palladium monosilicide (space group Pnma, no. 62), randomly located palladium vacancy defects (V_Pd), 12% of Pd sites, equivalent to 6.2 per 100 total lattice sites, no thermal vibrations, isotropic average; r2SCAN + Kubo-Greenwood on PBEsol geometries (remark: not checked against measurements; a cell changed shape, which a film might not allow); residual (zero-temperature) resistivity 85.4 μΩ cm; specific residual resistivity of the defects ρ$_{0}$/c 14 μΩ cm per % of sites
initially bare InP(110), after adsorbing 8.2 HBr per nm², removal of one surface atom as InBr3(g), 1.47 nm² cell; r2SCAN+rVV10 (remark: not checked against measurements; a rebuilt layer, which a real surface needn't reach; an upper bound); lowest removal energy found among the sites, with any ligands supplied by the surface 3.08 eV